{"formula": "reaction Ir(MeCp)(cod)* → Ir(cod)* + (MeCp)* on Ir(211) precovered with 7.7 O per nm²", "case": "1.82 nm² cell, cod: 1,5-cyclooctadiene", "xc": "r²SCAN+rVV10//rev-vdW-DF2", "remark": "the same calculation in rev-vdW-DF2 missed its lab check on clean surfaces' barriers; the top lies below the separated reactants or products", "energy of the transition state relative to the gas-phase reactant [eV]": -2.91}
{"formula": "reaction Ru(Me-amd)2(CO)2* → Ru(CH3NC(CH3)NCH2)(Me-amd)(CO)2* + H* on Al-terminated RuAl(100) precovered with 22.3 Ru per nm²", "case": "1.61 nm² cell, Me-amd: N,N'-dimethylacetamidinate", "xc": "rev-vdW-DF2", "remark": "this method missed its lab check on clean surfaces' barriers; the search may have missed a lower arrangement of the layer", "energy of the transition state relative to the gas-phase reactant [eV]": -6.16}
{"formula": "elementary step SiCl3OC(CH3)(CHC(CH3)(O))* → SiCl2OC(CH3)(CHC(CH3)(O))* + Cl* over the Co/Si-terminated CoSi2(110) slab", "xc": "optB88-vdW//rev-vdW-DF2", "remark": "the same calculation in rev-vdW-DF2 missed its lab check; DFT didn't follow the whole path", "energy of the transition state relative to the gas-phase reactant [eV]": -1.40}
{"formula": "1,3-cyclohexadiene dissociation (C6H8* → cyclo-CH2CHCHCHCHCH* + H*) on Cu(111)", "case": "chd: 1,3-cyclohexadiene", "xc": "RPBE//rev-vdW-DF2", "energy of the transition state relative to the gas-phase reactant [eV]": 1.60}
{"formula": "Mo(PF3)6* dissociation into Mo(PF3)5* and PF3* on I-precovered Mo(110) (3.4 I/nm²)", "case": "simulation cell of 1.75 nm² in the surface plane", "xc": "optB88-vdW//rev-vdW-DF2", "remark": "the same calculation in rev-vdW-DF2 missed its lab check on clean surfaces' barriers; the barrier may be too high, as the path starts above the reactants' lowest state; only an estimate, as no saddle converged", "energy of the transition state relative to the gas-phase reactant [eV]": 0.75}
{"formula": "reaction Ru(dmbd)(CO)3* → Ru(CO)3* + dmbd* on Ru(10-15) precovered with 11.8 H per nm²", "case": "1.69 nm² cell, dmbd: 2,3-dimethylbutadiene", "xc": "optB88-vdW//rev-vdW-DF2", "remark": "the same calculation in rev-vdW-DF2 missed its lab check on clean surfaces' barriers; DFT didn't follow the whole path", "energy of the transition state relative to the gas-phase reactant [eV]": -1.73}
{"formula": "reaction Cu(hfac)(cod)* → Cu(cyclo[CCH2CH2CHCHCH2CH2CH])(hfac)* + H* on Al-terminated θ-CuAl2(001) precovered with 13.7 H per nm²", "case": "1.83 nm² cell, cod: 1,5-cyclooctadiene, hfac: hexafluoroacetylacetonate", "xc": "rev-vdW-DF2", "remark": "this method missed its lab check on clean surfaces' barriers; the barrier may be too high, as the path starts above the reactants' lowest state; the surface itself rearranges; the layer rearranges into a higher form than its reference, and a lower one may exist; may include a further rebuilding of the surface; a lower path, on which other bonds change too, may exist; any barrier to entering the layer is left out", "energy of the transition state relative to the gas-phase reactant [eV]": -0.38}
{"formula": "the reaction Al(N(CH3)2)3* → Al(N(CH3)2)2* + N(CH3)2* on Al/Ni-terminated NiAl(110) precovered with 3.0 CH2CHCH2 per nm²", "case": "1.64 nm² cell", "xc": "RPBE//rev-vdW-DF2", "remark": "the layer rearranges into a higher form than its reference, and a lower one may exist", "energy of the transition state relative to the gas-phase reactant [eV]": 1.08, "energy of the transition state less that on the clean surface, both relative to the gas [eV]": 1.19}
{"formula": "the reaction RhCp(CO)2* → Rh(cyclo[CCHCHCHCH])(CO)2* + H* on Rh(211) precovered with 1.7 (Cp) per nm²", "case": "1.78 nm² cell", "xc": "RPBE//rev-vdW-DF2", "remark": "the layer rearranges into a higher form than its reference, and a lower one may exist; the search may have missed a lower arrangement of the layer; the barrier may be too low, as DFT didn't follow the whole path; DFT didn't follow the whole path; the saddle is mainly another motion than the bond's breaking", "energy of the transition state relative to the gas-phase reactant [eV]": -0.49}
{"formula": "cyclo[C(CH3)(SiH3)CHCHCHCH](ads) → MeCp(ads) + SiH3(ads) on ZrSi2(021) with Si termination (c < a < b setting)", "xc": "RPBE//rev-vdW-DF2", "energy of the transition state relative to the gas-phase reactant [eV]": 0.94}
{"formula": "reaction H2* → 2 H* on Si-terminated MnP-type RhSi(011) (axes b < a < c) precovered with 15.2 H per nm²", "case": "simulation cell of 1.58 nm² in the surface plane", "xc": "RPBE//rev-vdW-DF2", "remark": "any barrier to entering the layer is left out", "energy of the transition state relative to the gas-phase reactant [eV]": 0.44}
{"formula": "elementary step IrF6* → IrF5* + F* on IrAl(110) (Al/Ir termination, CH3CH(CH2)CH3 precoverage 2.9 nm⁻²)", "case": "simulation cell of 1.02 nm² in the surface plane", "xc": "rev-vdW-DF2", "remark": "this method missed its lab check on clean surfaces' barriers; any barrier to entering the layer is left out", "energy of the transition state relative to the gas-phase reactant [eV]": -5.15}
{"formula": "the reaction SiHCl3* → SiCl3* + H* on Co/Si-terminated CoSi(100) precovered with 1.9 (Cp) per nm²", "case": "1.56 nm² cell", "xc": "optB88-vdW//rev-vdW-DF2", "remark": "the same calculation in rev-vdW-DF2 missed its lab check on clean surfaces' barriers; any barrier to entering the layer is left out", "energy of the transition state relative to the gas-phase reactant [eV]": -0.25}
{"formula": "bond scission step NH3* → NH2* + H* on the Al/Co-terminated (110) facet of CoAl at an initial coverage of 3.3 I* per nm²", "case": "simulation cell of 0.91 nm² in the surface plane", "xc": "RPBE//rev-vdW-DF2", "remark": "any barrier to entering the layer is left out", "energy of the transition state relative to the gas-phase reactant [eV]": 0.50}
{"formula": "reaction CO* → C* + O* on Si-terminated tetragonal WSi2(112) precovered with 9.6 CO per nm²", "case": "simulation cell of 1.24 nm² in the surface plane", "xc": "optB88-vdW//rev-vdW-DF2", "remark": "the same calculation in rev-vdW-DF2 missed its lab check on clean surfaces' barriers; the layer has a lower arrangement that the search missed; the surface itself rearranges; the search may have missed a lower arrangement of the layer; may include a further rebuilding of the surface; the layer is metastable", "energy of the transition state relative to the gas-phase reactant [eV]": 0.39, "energy of the transition state less that on the clean surface, both relative to the gas [eV]": 0.35}
{"formula": "surface reaction AlH(CH3)2(a) → AlH(CH3)(a) + CH3(a) on Al-terminated Al3Ti(110) with F preadsorbed at 15.0 atoms nm⁻²", "case": "simulation cell of 1.4 nm² in the surface plane", "xc": "optB88-vdW//rev-vdW-DF2", "remark": "the same calculation in rev-vdW-DF2 missed its lab check on clean surfaces' barriers; the layer has a lower arrangement that the search missed; the barrier may be too high, as the path starts above the reactants' lowest state; the saddle has no imaginary mode on a rigid slab; the surface itself rearranges; the layer rearranges into a higher form than its reference, and a lower one may exist; may include a further rebuilding of the surface; the saddle is mainly another motion than the bond's breaking", "energy of the transition state relative to the gas-phase reactant [eV]": 0.48}
{"formula": "surface reaction SiH3Cl_ad → SiH3_ad + Cl_ad on Si-terminated Mo3Si(110) in the presence of 17.0 coadsorbed O per nm²", "case": "simulation cell of 1.35 nm² in the surface plane", "xc": "optB88-vdW//rev-vdW-DF2", "remark": "the same calculation in rev-vdW-DF2 missed its lab check on clean surfaces' barriers; the layer has a lower arrangement that the search missed; the barrier may be too high, as the path starts above the reactants' lowest state; the surface itself rearranges; counts from the reactant's rearranged layer; the top may be too high, as its layer is in a higher form than the reactant's; the search may have missed a lower arrangement of the layer; may include a further rebuilding of the surface", "energy of the transition state relative to the gas-phase reactant [eV]": 2.45}
{"formula": "the reaction SiCl2I2* → SiClI2* + Cl* on Si-terminated Mo5Si3(110)", "xc": "RPBE//rev-vdW-DF2", "remark": "DFT didn't follow the whole path", "energy of the transition state relative to the gas-phase reactant [eV]": 0.46}
{"formula": "surface reaction Ni(CH2CHCH2)2_ad → Ni(CH2CHCH2)(CH2CHCH)_ad + H_ad on Si-terminated NiSi2(111) in the presence of 15.6 coadsorbed Ni per nm²", "case": "simulation cell of 1.15 nm² in the surface plane", "xc": "optB88-vdW//rev-vdW-DF2", "remark": "the same calculation in rev-vdW-DF2 missed its lab check on clean surfaces' barriers; the barrier may be too low, as DFT didn't follow the whole path", "energy of the transition state relative to the gas-phase reactant [eV]": -1.76}
{"formula": "reaction Ni(CO)4* → Ni(CO)3* + CO* on Ni-terminated δ-Ni2Si(100) (axes b < a < c) precovered with 5.7 CH3 per nm²", "case": "simulation cell of 1.05 nm² in the surface plane", "xc": "rev-vdW-DF2", "remark": "this method missed its lab check on clean surfaces' barriers; the layer rearranges into a higher form than its reference, and a lower one may exist; the saddle is mainly another motion than the bond's breaking", "energy of the transition state relative to the gas-phase reactant [eV]": -0.99}